{"formula": "SnPtSe4", "sg": "C2/m, #12", "case": "freestanding sheet, 3 layers", "xc": "r2SCAN+rVV10", "mean distance to the nearest neighbour [Å]": 2.553, "height between the outermost atoms [Å]": 14.92, "mean spacing of the layers [Å]": 5.956}
{"formula": "Sc3S4", "sg": "Cmmm, #65", "case": "Hf_Sc defect (site 2 of 2), 1 in 12", "xc": "PBEsol", "substitution energy [eV]": 0.98}
{"formula": "Pd5PtB4", "sg": "C2, #5", "xc": "r2SCAN", "density of states within about 0.4 eV of the Fermi level [states/eV per atom]": 0.151, "shear modulus (Hill average) [GPa]": 63.23, "Young's modulus (Hill average) [GPa]": 171.1, "energy of mixing from Pt3B2 and Pd3B2 in the R-3c structure [meV/atom]": -12.91, "Poisson's ratio (Hill average)": 0.353, "longitudinal speed of sound in a polycrystal [km/s]": 5.124}
{"formula": "ZrSn2S2Se4", "sg": "P3m1", "xc": "HSE06+D3(BJ)", "theoretical widest gap near the Fermi level [eV]": 1.231, "theoretical gap between filled and empty levels [eV]": 1.231}
{"formula": "ordered HgSe0.5Te0.5(110) surface", "sg": "I-42d, #122", "case": "9.0 Å film", "xc": "r2SCAN", "theoretical band gap [eV]": 0.91}
{"formula": "MgAu2Bi(110) surface", "sg": "P4/mmm, #123", "case": "7.3 Å film", "xc": "r2SCAN+D4", "work function [eV]": 4.18}
{"formula": "Mo3VSe4Te4", "sg": "P3m1, #156", "case": "neutral v_Te defect (site 3 of 4), 36-atom cell", "xc": "rVV10", "remark": "doubtful: the moment doesn't fit the electron count, so bands are partly filled on this k-mesh", "density of states within about 0.4 eV of the Fermi level [states/eV per atom]": 0.298, "spin polarisation near the Fermi level [%]": -13.71, "net spin moment of the cell [μB]": 2.637, "largest spin moment on one atom [μB]": 0.859}
{"formula": "IrPdGe2(100) surface", "sg": "Pmn21, #31", "case": "7.3 Å film", "xc": "LDA", "remark": "doubtful: it includes the strain energy of another functional's geometry", "surface energy [J/m²]": 1.80}
{"formula": "Cd5ZnS5Se", "sg": "Cm, #8", "case": "neutral Se_S defect (site 4 of 5), 36-atom cell, from the pure elements", "xc": "PBEsol+D3(BJ)", "remark": "doubtful: it includes the strain energy of another functional's geometry", "defect formation energy [eV]": 0.37}
{"formula": "Pt3Sn4", "sg": "R-3m, #166", "case": "neutral V_Sn defect (6-fold site), 28-atom cell, Sn-rich", "xc": "LAK", "remark": "doubtful: it includes the strain energy of another functional's geometry", "defect formation energy [eV]": 1.27}
{"formula": "Ag3Zn4Al4", "sg": "P-1, #2", "xc": "PET-OMAD-S (machine-learned potential)", "energy of formation [eV per atom]": -0.04}
{"formula": "SrZnF4", "sg": "C2/c, #15", "case": "Ba_Sr defect, 1 in 4", "xc": "MACE-MPA-0 (machine-learned potential)", "substitution energy [eV]": 0.32}
{"formula": "InGa2Al4N7", "sg": "R3m, #160", "case": "neutral V_Ga defect (site 1 of 2), 42-atom cell", "xc": "r2SCAN", "net spin moment of the cell [μB]": 3, "largest spin moment on one atom [μB]": 0.595}
{"formula": "InGaTe3(100) surface", "sg": "C2, #5", "case": "12.8 Å film", "xc": "r2SCAN", "surface energy [J/m²]": 0.31}
{"formula": "SrPdF4", "sg": "I4/mcm", "case": "K substituting for Sr, 1 in 4", "xc": "r2SCAN+rVV10", "net spin moment of the cell [μB]": 1, "largest spin moment on one atom [μB]": 0.195}
{"formula": "BiSb6As", "sg": "R3m, #160", "xc": "PBEsol+D3", "energy of formation [eV per atom]": 0.03}